Calculated properties

G0W0@r²SCAN run on Tl₂SrO₄ (space group Pnma, No. 62) finished: calculated G0W0 direct quasiparticle gap = 1.22 eV